Crystal & Symmetry & System & Theory & Remark & Result \\
\hline
Sn2In4Ag2AuCu3 & No. 42 & - & r²SCAN+SOC & - & density of electronic states g(E) within roughly 0.4 eV on either side of the Fermi level 0.334 states/eV per atom \\
VAgSrTe3 & No. 11 & neutral vanadium-on-Ag antisite, 24-atom cell, from the pure elements & HSE & doubtful: it includes the strain energy of another functional's geometry & formation enthalpy -1.22 eV \\
SrLaAuSTe2 & Cmcm & Na substituting for Sr, 1 in 6 & r²SCAN & doubtful: the cells may differ in a second way, such as a distortion that only some of them made, so their differences needn't come from the stated change & substitutional energy 2.69 eV \\
MgLaSn & P4/nmm & (100) surface, 18.4 Å film & HISS & doubtful: it includes the strain energy of another functional's geometry & surface formation energy 1.00 J m-2 \\
(110) Cu2Ag surface & No. 139 & 9.6 Å film & r²SCAN+SOC & - & density of electronic states g(E) within roughly 0.2 eV on either side of the Fermi level 0.239 states/eV per atom \\
(100) CuEuOSe surface & No. 129 & 7.8 Å film & GGA-PBEsol & - & mean NN distance 2.288 Å; distance between the top and bottom atomic planes of the slab 6.057 Å; minimum interatomic distance 2.170 Å \\
ThCr2Si2-type Ir2GdSi2 & - & - & PBEsol+SOC & not the ground state & magnetization M 1.40 μB per atom \\
SnCu3 & No. 194 & Ge substituting for Cu, 1 in 18 & r²SCAN+SOC & doubtful: it includes the strain energy of another functional's geometry & substitutional energy 1.16 eV \\
Ra2CaPtO6 & Fm-3m & - & r²SCAN & - & lattice parameter along the a axis 8.467 Å \\
Ni6Ge2Si & No. 189 & - & MACE-MPA-0 (machine-learned potential) & - & incompressibility 180 GPa \\
Rh8MoTa & No. 65 & - & vdW-DF-cx & - & density of electronic states g(E) within roughly 0.4 eV on either side of the Fermi level 1.151 states/eV per atom \\
(110) IrGe surface & No. 62 & 9.0 Å film & r²SCAN & - & density of electronic states g(E) within roughly 0.2 eV on either side of the Fermi level 0.452 states/eV per atom \\
B2 TlLa & - & neutral B in an interstitial position, 32-atom cell, La-rich & vdW-DF3-opt2 & doubtful: it includes the strain energy of another functional's geometry & formation enthalpy 1.19 eV \\
PtSeTe & No. 164 & neutral Pt monovacancy (next to 3 Se and 3 Te), 36-atom cell & r²SCAN+SOC & - & density of electronic states g(E) within roughly 0.4 eV on either side of the Fermi level 0.332 states/eV per atom \\
CdPb3S4 & No. 44 & neutral S monovacancy (next to 2 Cd and 3 Pb), 24-atom cell & HSE & - & calculated widest band gap in the vicinity of the Fermi level 1.008 eV; calculated E_gap (HOMO-LUMO) 1.008 eV \\
(110) PdSrTe surface & No. 109 & 9.4 Å film & r²SCAN+rVV10 & - & EA 3.09 eV \\
Ru2SrGeAs & No. 107 & - & r²SCAN+rVV10 & - & E_f -0.67 eV/atom \\
In2PtCa8 & No. 2 & Sn substituting for In, 1 in 6 & vdW-DF-cx & - & density of electronic states g(E) within roughly 0.4 eV on either side of the Fermi level 0.694 states/eV per atom \\
TlK2SbCl6 & No. 146 & neutral K monovacancy (site 2 of 2), 30-atom cell & mBEEF & doubtful: the moment doesn't fit the electron count, so bands are partly filled on this k-mesh & total spin moment ms of the cell 0.778 Bohr magnetons; highest spin magnetic moment among all atomic sites 0.161 Bohr magnetons \\
AlRu4Nb2Ti & No. 166 & neutral Ru monovacancy (next to 3 Al, 4 Nb and 1 Ti), 32-atom cell, from the pure elements & r²SCAN+SOC & doubtful: it includes the strain energy of another functional's geometry & formation enthalpy 1.74 eV \\
Pt2La3Si4 & No. 12 & - & r²SCAN+SOC & - & E_f -1.13 eV/atom \\
Au4Ti & No. 12 & Ge substituting for Au, 1 in 24 & HSE & - & density of electronic states g(E) within roughly 0.4 eV on either side of the Fermi level 0.400 states/eV per atom \\
Y5Si3 & No. 140 & neutral N in an interstitial position, 32-atom cell, Y-rich & HSE & doubtful: it includes the strain energy of another functional's geometry & formation enthalpy -2.96 eV \\
ZnPd6Nb & No. 123 & - & HISS & - & density of electronic states g(E) within roughly 0.4 eV on either side of the Fermi level 0.212 states/eV per atom \\
ordered Hg0.25Zn0.75Te & No. 25 & - & r²SCAN & - & Hill shear modulus 22.09 GPa; Hill Young's modulus EH 57.31 GPa; Hill-averaged Poisson ratio 0.297; isotropic aggregate VP 3.489 km s⁻¹; transverse wave speed cT in a polycrystalline solid 1.875 km s⁻¹; θD from elastic constants 200.7 K \\
(111) PdSr2Ba6 surface & No. 225 & 7.2 Å film & SevenNet-l3i5 (machine-learned potential) & - & surface formation energy 0.00 J m-2 \\
Cr3As & Pm-3n & - & HSE & - & density of electronic states g(E) within roughly 0.4 eV on either side of the Fermi level 0.536 states/eV per atom \\
ZnAgCu5O8 & No. 71 & - & r²SCAN & - & calculated E_gap 0.00 eV \\
W2TaHfSi4C8 & No. 8 & - & PET-MAD-S 1.6 (machine-learned potential) & - & incompressibility 208 GPa \\
IrRuLaAs2 & No. 119 & - & HSE & - & calculated E_gap 0.00 eV \\
AgRbC2 & No. 123 & As substituting for C, 1 in 16 & DD-RSH-CAM & doubtful & calculated widest band gap in the vicinity of the Fermi level 2.301 eV \\
Zn2ScLa & No. 123 & Hf substituting for La, 1 in 8 & GGA-PBEsol & - & substitutional energy 0.87 eV \\